First-principles data

At the PBE0-D3(BJ) level, gaseous Ru(C6H6)(chd) (chd: 1,3-cyclohexadiene) shows a dipole moment μ of 1.79 D, an E$_{HOMO}$ of -5.39 eV, a calculated H-L gap of 5.12 eV, a ZPE of 597.6 kJ/mol and a standard-state entropy at 298 K of 427 J/(mol K).

At the ωB97M-V without VV10//ωB97X-D3(BJ) level, gaseous SiCpCl (name: chloro(cyclopentadienyl)silicon) shows a μ of 2.29 D.

According to PBE0-D3(BJ), gaseous YCl2Br has an electric dipole moment of 0.06 D, an E$_{HOMO}$ of -8.64 eV, a calculated H-L gap of 5.78 eV, a zero-point vibrational energy of 7.0 kJ/mol, a S° at T = 298 K of 359 J/(mol K) and a wavenumber of the strongest IR-active mode in the harmonic approximation of 385 cm-1.

According to PBE0-D3(BJ), gaseous CuCp(PMe3) has an electric dipole moment of 5.13 D, an E$_{HOMO}$ of -5.38 eV, a calculated H-L gap of 5.00 eV, a zero-point vibrational energy of 518.9 kJ/mol, a S° at T = 298 K of 452 J/(mol K) and a wavenumber of the strongest IR-active mode in the harmonic approximation of 783 cm-1.

At the scalar-relativistic r²SCAN level, an isolated Ag⁰–Hf⁰ atom pair (most stable electronic state found, plus sign indicates excess positive charge on the Hf side) shows a dipole at 1.5 Å internuclear separation of 2.58 D, a dipole at 1.6 Å internuclear separation of 2.72 D, a dipole at 1.8 Å internuclear separation of 2.38 D, a dipole at 2 Å internuclear separation of 1.88 D, a dipole at 2.2 Å internuclear separation of 1.60 D and a dipole at 2.4 Å internuclear separation of 1.41 D.

At the PBE0-D3(BJ) level, gaseous Sr(iPr-amd)2 (iPr-amd: N,N'-diisopropylacetamidinato) shows an electric dipole moment of 0.02 D, an E$_{HOMO}$ of -5.23 eV, a calculated H-L gap of 4.73 eV, a zero-point vibrational energy of 1276.1 kJ/mol, a S° at T = 298 K of 769 J/(mol K) and a wavenumber of the strongest IR-active mode in the harmonic approximation of 1556 cm-1.

According to PBE0-D3(BJ), gaseous Bi(NEtMe)3 has an electric dipole moment of 1.10 D, an E$_{HOMO}$ of -5.55 eV, a calculated H-L gap of 5.03 eV, a zero-point vibrational energy of 865.5 kJ/mol, a S° at T = 298 K of 600 J/(mol K) and a wavenumber of the strongest IR-active mode in the harmonic approximation of 2944 cm-1.

At the PBE0-D3(BJ) level, gaseous WCl5(PH3) shows an electric dipole moment of 4.78 D, an E$_{HOMO}$ of -6.71 eV, a calculated H-L gap of 2.44 eV, a zero-point vibrational energy of 90.1 kJ/mol, a S° at T = 298 K of 476 J/(mol K) and a wavenumber of the strongest IR-active mode in the harmonic approximation of 353 cm-1.

At the scalar-relativistic r²SCAN level, an isolated Se⁰–La⁰ atom pair (most stable electronic state found, plus sign indicates excess positive charge on the La side) shows a dipole at 0.7 Å internuclear separation of 0.43 D, a dipole at 0.8 Å internuclear separation of 1.31 D, a dipole at 0.9 Å internuclear separation of 2.29 D, a dipole at 1 Å internuclear separation of 2.93 D, a dipole at 1.1 Å internuclear separation of 1.45 D and a dipole at 1.2 Å internuclear separation of 1.13 D.

According to PBE0-D3(BJ), gaseous BMe3(NCMe) (NCMe: acetonitrile) has an electric dipole moment of 7.14 D, an E$_{HOMO}$ of -7.15 eV, a calculated H-L gap of 6.42 eV, a zero-point vibrational energy of 426.4 kJ/mol, a S° at T = 298 K of 395 J/(mol K) and a wavenumber of the strongest IR-active mode in the harmonic approximation of 3085 cm-1.

According to scalar-relativistic r²SCAN, an isolated pair of neutral Mn and Nb atoms (lowest electronic state found, positive if the Nb end is positive) has a dipole at 0.25 Å internuclear separation of 5.68 D, a dipole at 0.3 Å internuclear separation of 3.43 D, a dipole at 0.35 Å internuclear separation of 2.81 D, a dipole at 0.4 Å internuclear separation of 1.60 D, a dipole at 0.45 Å internuclear separation of -0.09 D and a dipole at 0.5 Å internuclear separation of -1.02 D.

At the PBE0-D3(BJ) level, gaseous AlCl2(NH2) shows an electric dipole moment of 2.25 D, an E$_{HOMO}$ of -8.08 eV, a calculated H-L gap of 7.06 eV, a zero-point vibrational energy of 76.6 kJ/mol, a S° at T = 298 K of 323 J/(mol K) and a wavenumber of the strongest IR-active mode in the harmonic approximation of 711 cm-1.

According to scalar-relativistic r²SCAN, an isolated Mn⁰–Co⁰ atom pair (most stable electronic state found, plus sign indicates excess positive charge on the Co side) has a dipole at 0.25 Å internuclear separation of -0.29 D, a dipole at 0.3 Å internuclear separation of -0.22 D, a dipole at 0.35 Å internuclear separation of -1.80 D, a dipole at 0.4 Å internuclear separation of -2.49 D, a dipole at 0.45 Å internuclear separation of -1.26 D and a dipole at 0.5 Å internuclear separation of -1.32 D.

At the ωB97X-D3(BJ) level, gaseous SiF3 shows a dipole moment μ of 1.17 D.

At the scalar-relativistic r²SCAN level, an isolated S⁰–Nb⁰ atom pair (most stable electronic state found, plus sign indicates excess positive charge on the Nb side) shows a dipole at 1.8 Å internuclear separation of 2.83 D and a dipole at 2 Å internuclear separation of 3.90 D.

At the ωB97M-V without VV10//ωB97X-D3(BJ) level, gaseous tBu-amd (name: the neutral radical of the N,N'-di-tert-butylacetamidinato ligand) shows a μ of 1.94 D.

According to PBE0-D3(BJ), gaseous CBr2 has an electric dipole moment of 1.11 D, an E$_{HOMO}$ of -7.37 eV, a calculated H-L gap of 3.90 eV, a zero-point vibrational energy of 8.7 kJ/mol, a S° at T = 298 K of 289 J/(mol K) and a wavenumber of the strongest IR-active mode in the harmonic approximation of 676 cm-1.

At the ωB97M-V without VV10//ωB97X-D3(BJ) level, gaseous TiCl2(NEtMe) (name: dichloro(ethylmethylamido)titanium) shows a μ of 3.91 D.

At the ωB97X-D3(BJ) level, gaseous Hf(OSi(NH2)3)(MeCp)2(CH3) shows a dipole moment μ of 0.91 D.

According to scalar-relativistic r²SCAN, an isolated Br⁰–Sr⁰ atom pair (most stable electronic state found, plus sign indicates excess positive charge on the Sr side) has a dipole at 0.7 Å internuclear separation of 1.44 D, a dipole at 0.8 Å internuclear separation of 1.49 D, a dipole at 0.9 Å internuclear separation of 1.44 D, a dipole at 1 Å internuclear separation of -0.09 D, a dipole at 1.1 Å internuclear separation of 0.25 D and a dipole at 1.2 Å internuclear separation of 0.46 D.

At the PBE0-D3(BJ) level, gaseous InCl2(NEtMe) shows an electric dipole moment of 3.49 D, an E$_{HOMO}$ of -6.68 eV, a calculated H-L gap of 4.73 eV, a zero-point vibrational energy of 294.2 kJ/mol, a S° at T = 298 K of 438 J/(mol K) and a wavenumber of the strongest IR-active mode in the harmonic approximation of 2985 cm-1.

According to rev-vdW-DF2, gaseous Sn(C4H9)2(C4H6S2) (C4H9 has SMILES [CH2-]CCC, C4H6S2 has SMILES CC([S-])=C(C)[S-]) (from the crystal with space group P-1, 4 formula units per primitive cell) has a dipole moment μ of 1.26 D, a d$_{avg}$(Sn–S) of 2.431 Å and a d$_{avg}$(Sn–C) of 2.185 Å.

According to scalar-relativistic r²SCAN, an isolated Mg⁰–Ti⁰ atom pair (most stable electronic state found, plus sign indicates excess positive charge on the Ti side) has a dipole at 1 Å internuclear separation of 1.20 D, a dipole at 1.1 Å internuclear separation of 1.85 D, a dipole at 1.2 Å internuclear separation of 2.22 D, a dipole at 1.3 Å internuclear separation of 2.49 D, a dipole at 1.4 Å internuclear separation of 2.68 D and a dipole at 1.5 Å internuclear separation of 3.13 D.

At the PBE0-D3(BJ) level, gaseous ZnH(nPr) shows an electric dipole moment of 0.75 D, an E$_{HOMO}$ of -7.07 eV, a calculated H-L gap of 6.59 eV, a zero-point vibrational energy of 260.4 kJ/mol, a S° at T = 298 K of 332 J/(mol K) and a wavenumber of the strongest IR-active mode in the harmonic approximation of 1923 cm-1.